DFT results

Crystal  Space group  Case  Theory  Remark  Result
Ti at an Ta site in a-Ta4N  -  averaged over sites  r²SCAN  not checked against measurements; a learned potential made the glass  E_sub with μ_Ti and μ_Ta set to the bulk elements -0.57 eV
elementary step cyclo[C(CH3)CH2CH2CH2CH]* → cyclo[C(CH3)CH2CH2CHCH]* + H* on the Al/Sc-terminated Al3Sc(111) surface  -  -  harmonic transition-state theory on RPBE//rev-vdW-DF2  -  log10 k_b (s⁻¹ per site, unit coverages) at 300 °C 5.0; common logarithm of the reaction probability per molecule striking the surface from the gas at 300 °C -15.1
O-site vacancy in 1:1 In:Ga amorphous oxide (cation atomic ratio)  -  model 4 (180 atoms/cell)  r²SCAN + transition-state theory  a learned potential made the glass; not checked against measurements; corrected for the glass's own relaxation  log10 of the defect diffusivity in cm²/s, charge +2, 100 °C -21.8; log10 of the defect diffusivity in cm²/s, charge +2, 200 °C -17.5; log10 of the defect diffusivity in cm²/s, charge +2, 300 °C -14.6; log10 of the defect diffusivity in cm²/s, charge +2, 400 °C -12.7
monoclinic Hf0.5Zr0.5O2, space group P21/c, with Ce substituted on 3.12% of the cation sublattice  -  no applied stress, one SQS realization with cell contents Zr16Hf15CeO64  GGA-PBEsol  not checked against measurements  one third of the trace of the optical dielectric tensor 5.21
amorphous mixed oxide of indium, gallium and zinc in the atomic proportions 1:4:1  -  Ga atom (bonded to 4 O at 1.83 to 1.89 Å) (the 2nd highest in coupling of 3 such), no defects, quench #2  LAK on r²SCAN geometries  such values missed their lab check; a learned potential made the glass  ⁷¹Ga quadrupolar coupling constant C_Q 13.4 MHz
amorphous Al2O3 with a surface OH density of 7.2 nm⁻²  -  Hf atom (in C12H33HfN4; bonded to 4 N, and to O of the surface) of reacted Hf(NEtMe)4 (turned into C12H33HfN4 (with H from the slab, on O)), coverage 0.45 × 10¹⁴ cm⁻²  HSE06 ΔSCF on r²SCAN+rVV10 geometries  its lab check passed, but had no case like this; one small patch, and a learned potential made the glass; the surface is metastable, as it has a lower form; its calibration, in a metal, may not carry over; other products may be lower; less sure for a transition metal in a compound  BE(Hf 4f7/2) relative to E_vac of the surface prior to adsorption (single-line experimental calibration) 20.77 eV
anatase cell of 8 TiO2 units with 3 of its titanium atoms replaced by hafnium  -  SQS, no configurational averaging, zero stress, space group: P2, axes: ideal anatase cell, a ≤ b  PBEsol on r²SCAN+rVV10 geometries  not checked against measurements  mean Born effective charge Z*_aa of Hf 5.89 e; average Born effective charge of Hf along the b axis 5.89 e; mean cc component of the Born effective charge tensor of Hf 5.36 e; mean Born effective charge Z*_aa of Ti 6.11 e; average Born effective charge of Ti along the b axis 6.11 e; mean cc component of the Born effective charge tensor of Ti 5.32 e
P at the Σ11 (332)[1-10] STGB in bcc Mo  -  one impurity atom per 0.93 nm²  RPBE  the same calculation in r2SCAN missed its lab check  ΔE_seg for the most stable segregation site, bulk Mo substitutional reference (negative = attractive) -1.32 eV
amorphous InGaZnO4 generated with a cooling rate of 270 K/ps  -  Ga atom (bonded to 5 O at 1.88 to 1.99 Å), no defects, quench #4  r²SCAN with semicore states  such values missed their lab check; a learned potential made the glass  ⁷¹Ga quadrupolar coupling constant C_Q 10.3 MHz
a-Si3N4 with 4.3 NH2/nm² and 4.3 NH/nm²  -  reaction NH2* + EtSH → SEt* + NH3 (EtSH = ethanethiol), in-plane cell area 1.16 nm²  HSE06-D3(BJ)//r²SCAN+rVV10  not checked against measurements; its edge-sharing tetrahedra may be unusually reactive; one patch of a glass that a learned potential made; the slab has a lower form  ΔE_r for forming the adsorbed products from the non-interacting reactants -0.85 eV; overall reaction energy, separated reactants to separated products -0.30 eV; energy of desorption of the volatile product 0.54 eV
reaction Ir(acac)(CO)2(g) + 15/4 O2(g) → Ir(s) + 3 CO2(g) + 4 CO(g) + 2 H2(g) + 3/2 H2O(g)  -  acac: acetylacetonate  ωB97M(2) with measured sublimation enthalpies  the same calculation in ωB97M-V missed its lab check  298 K reaction enthalpy -12.72 eV
alpha-quartz SiO2  P3221  Ga on Si's site, charge +1, spin 1, about C1 symmetry, nucleus: Ga with 4 O at 1.74 to 1.93 Å, part of the defect, 1.89 Å from the atom with the most spin  DD-PBE0 on HSE06 geometries  HSE06, which gave the structure, may spread the hole too far  C_Q(⁶⁹Ga) -62.3 MHz; net unpaired spin inside the atomic Voronoi polyhedron -0.012 electrons
(100) surface of HfF4  -  reaction Hf* + 4 F* + 4 Al(CH3)3(g) → Hf vacancy + Hf(CH3)4(g) + 4 AlF(CH3)2(g) at a top Hf atom (originally bonded to 6 F), 1.52 nm² slab cell  rev-vdW-DF2//r²SCAN+rVV10  r2SCAN+rVV10 missed its lab check on which materials etch  net reaction energy per atom removed 3.90 eV
w-BN with a 180° domain wall on (31-40)  -  an IDB* broken by a kink at every 3.5 cells, which steps forward by shifting these kinks along  r²SCAN+rVV10  not checked against measurements  domain wall energy per unit area 921.2 mJ/m²; domain-wall migration barrier per unit area 463.0 mJ/m²; critical field for barrierless motion of the entire domain wall at 0 K 61 MV/cm; polarization change from one side of the DW to the other 426.3 μC/cm2
Si(001) with an overlayer of SiO2 (model 3)  -  O atom (bonded to 2 Si at 1.62 to 1.65 Å with an angle of 132°; 3.1 Å from the defect's centre; 1.5 Å into the amorphous SiO2 from the interface) at a Si dangling bond (backed by three Si, a centre of the Pb family) (charge 0; spin moment 1 μB; 0.9 Å into the Si from the interface) in a stack  HSE06 ΔSCF  atoms' shifts narrowly missed their lab check; one small model of the interface; the mean of any spin-split line  O 1s binding energy shift with respect to the same atom without the defect -0.01 eV
slab model of the orthorhombic Pca21 HfO2 (001) surface (free-standing, 6 cation layers)  -  polar axis ∥ c, 1 (O → NH)/26 Å² on each face, +/− faces defined by as-cut P  r²SCAN+rVV10  not checked against measurements; the film left that phase as it relaxed, and what it became depends on the search  cation-plane spacing d(1–2), numbered inwards from the face at the positive end of the polarisation 2.618 Å; cation-plane spacing d(2–3), numbered inwards from the face at the positive end of the polarisation 2.635 Å; cation-plane spacing d(3–4), numbered inwards from the face at the positive end of the polarisation 2.630 Å; cation-plane spacing d(4–5), numbered inwards from the face at the positive end of the polarisation 2.635 Å; cation-plane spacing d(5–6), numbered inwards from the face at the positive end of the polarisation 2.618 Å
reaction Al(EtCp)I* → Al(EtCp)* + I* on Al/Co-terminated CoAl(110)  -  -  harmonic transition-state theory on rev-vdW-DF2  this method missed its lab check on barriers; an earlier saddle may be higher  200 °C forward rate constant, log10(k/s⁻¹) 7.0; 300 °C forward rate constant, log10(k/s⁻¹) 7.9; 400 °C forward rate constant, log10(k/s⁻¹) 8.5; log10 k_b (s⁻¹ per site, unit coverages) at 300 °C 3.2
gas-phase dissociation PtMe⁻ → Pt⁻ + CH3  -  -  ωB97M-V//ωB97X-D3(BJ)  not checked against measurements; unsure, as CCSD(T) disagrees; includes a large, rough spin-orbit shift  E_diss at 0 K 2.41 eV
gas-phase ion-pair formation e⁻ + Sn(iPr)(NMe2)2 → Sn(NMe2)2⁻ + iPr⁺ + e⁻  -  -  r²SCAN-D4//ωB97X-D3(BJ)  not checked against measurements  thermodynamic threshold (T = 0 K) 7.45 eV
van der Waals heterostructure of monolayer InSe on polar monolayer Al2Te3 (α-In2Se3 structure)  -  1×1 on 1×1 cells, the polar layer strained to fit  r²SCAN+rVV10  not checked against measurements  biaxial strain of the α-In2Se3-type Al2Te3 layer -1.95 %; magnitude of the electrostatic potential step across a lone α-In2Se3-type Al2Te3 layer on this lattice 1.472 V; in-plane strain ε_xx = ε_yy of the InSe layer 0.00 %
BuSH adsorbed on Si(100)-(2×1), with one Cl on each dimer atom  -  coverage 0.85 × 10¹⁴ cm⁻², molecular state  HSE06-D3//r²SCAN+rVV10  not checked against measurements  E_ads (negative for stable adsorption) -0.39 eV
gas-phase reaction P(SMe)3 → P(SMe)2 + SMe  -  -  a collision-limit estimate on r²SCAN-D4//PBE0-D3(BJ)  not checked against measurements  common logarithm of an upper bound on the high-pressure-limit rate constant in s⁻¹ at 200 °C -7.5; common logarithm of an upper bound on the high-pressure-limit rate constant in s⁻¹ at 300 °C -2.9; common logarithm of an upper bound on the high-pressure-limit rate constant in s⁻¹ at 400 °C 0.3
bare Cu(111) slab  -  reaction RuO4 → RuO3* + O* at a full inhibitor layer of aniline (bound by aniline → C6H6N* + ½ H2; 5.4 per nm²), surface cell area 1.48 nm², p = 10 Pa  transition-state theory on r²SCAN+rVV10  not checked against measurements; from a constrained structure, not a true saddle; the top may be a constrained point on the way into the layer; with estimated vibrations  log10 of the frequency factor for reaction of the adsorbed molecule in s⁻¹ at 250 °C 11.9; log10 k_fwd (k_fwd in s⁻¹, adsorbed reactant) at 250 °C -22.3
breakdown of CH2OH already adsorbed on ruthenium (10-11) into CH2* and OH*  -  -  harmonic transition-state theory on RPBE//rev-vdW-DF2  -  200 °C forward rate constant, log10(k/s⁻¹) 7.5; 300 °C forward rate constant, log10(k/s⁻¹) 8.4; 400 °C forward rate constant, log10(k/s⁻¹) 9.1; log10 k_b (s⁻¹ per site, unit coverages) at 300 °C -1.8
Ta2N  P-31m  W-for-Ta substitution (W_Ta), Δμ_i ≤ 0 and vacancy E_f ≥ 0 as the only bounds on the rich limits, no limits from other compounds  PBEsol on r²SCAN geometries  not checked against measurements  defect formation energy of dissolved W, Ta-rich chemical potentials, bulk W reference 1.27 eV; defect formation energy of dissolved W, N-rich chemical potentials, bulk W reference -0.31 eV
t-phase HfO2 (P42/nmc) doped with 6.25% Y (cation-site basis) and 3.12% F (anion-site basis)  -  no applied stress, one SQS realization with cell contents Hf30Y2O62F2  HSE06 on r²SCAN+rVV10 geometries  not checked against measurements; the tetragonal cell is distorted, and is tetragonal only on average  calculated energy gap (counting any defect levels) 6.21 eV
Rh  Fm-3m  free-standing 0.66 nm thick (111) film, 3 atomic layers, with 8 N atoms/nm² adsorbed in an ordered layer on the top face, 300 K, current along [10-1]  PBEsol on rescaled r²SCAN geometries  not checked against measurements; functionals differ widely on its moments  width-normalized ballistic conductance at ΔE_F = -0.2 eV 12.4 G₀/nm; width-normalized ballistic conductance at ΔE_F = -0.1 eV 12.1 G₀/nm; width-normalized ballistic conductance at ΔE_F = +0.1 eV 10.8 G₀/nm; width-normalized ballistic conductance at ΔE_F = +0.2 eV 11.0 G₀/nm
Ga_Rh in RhSi(011) (structure type MnP, Si termination, depth 0.8 Å)  -  cell edges b₀ < a₀ < c₀  rev-vdW-DF2  this method missed its lab check on pure metals; reference state: a whole plane shifted sideways, so it may depend on the slab's size  E_seg (vs. equivalent site 3.3 Å deep, negative when this site is preferred) -0.58 eV
gaseous ZrCl(NH2)  -  name: amidochlorozirconium  ωB97X-D3(BJ)  a ground state's spin is unsure  Zr–Cl distance 2.371 Å; Zr–N distance 2.025 Å; Cl–Zr–N angle 133 degrees
two-atom system of uncharged Ne and Pb in free space  -  lowest electronic state found, head-on collision, vs. center-of-mass energy  scalar-relativistic LDA  not checked against measurements; lacks spin-orbit coupling, which matters here  classical turning point at 1 eV 2.022 Å; classical turning point at 3 eV 1.796 Å; classical turning point at 10 eV 1.527 Å; classical turning point at 30 eV 1.280 Å; classical turning point at 100 eV 1.014 Å
reaction C2* → 2 C* on Ru/Si-terminated CsCl-type RuSi(110)  -  -  optB88-vdW//rev-vdW-DF2  the same calculation in rev-vdW-DF2 missed its lab check; the surface itself rearranges; only an estimate, as no saddle converged  activation barrier relative to the adsorbed reactant 1.34 eV
amorphous ternary oxide containing indium and zinc in a mole ratio of 1 to 3  -  In atom (bonded to 5 O; 3.04 Å from the defect) at interstitial H (charge -1; as H on metal; nearest metals Zn at 1.7 Å, Zn at 1.7 Å, In at 2.6 Å, Zn at 2.8 Å and Zn at 3.0 Å)  LAK on r²SCAN geometries  such values missed their lab check, which had only other elements; a learned potential made the glass; usually not the lowest form at this charge; includes a lasting rearrangement of the glass  ¹¹⁵In nuclear quadrupole coupling constant (C_Q) -311 MHz